Computed values

At the GFN1-xTB (tight binding) level, BGa₂In₃P₆ (P3m1, #156) shows a lowest optical phonon at the zone centre (negative if imaginary) of 26.70 cm⁻¹.